- AuCu$_2$InSn$_4$ (10-10) surface in P-3m1, no. 164, 11.3 Å thick film: HSE03 vacuum work function 4.13 eV
- MnRuNiAl in F-43m, Co substituting for Ru, 1 in 8: GGA-PBEsol substitution energy E$_{sub}$ -0.12 eV
- BeZnS2 in Pmc21: GGA-PBEsol ΔH$_f$ -0.95 eV per atom
- LiHAlPO5 in P-1, neutral Al vacancy (V_Al) (site 2 of 2), 36 atoms per supercell: r²SCAN+rVV10 total spin moment per cell 3 μ_B